Computed values

| Crystal | Symmetry | Functional | Remark | LaHCl2–LaFCl2 mixing energy (P63/mmc endmembers as reference) [meV/atom] |
|---|---|---|---|---|
| La4HF3Cl8 | Imm2 | r2SCAN | doubtful: it includes the strain energy of another functional's geometry | 2.052 |